Simulation summary

## (HO)₃Si–OSi(OH)₃
CCSD(T) at the basis limit results
D(Si–O): 6.529 eV
ΔE_rxn with atomic F: -0.662 eV
energy change on reaction with one CF radical: -1.007 eV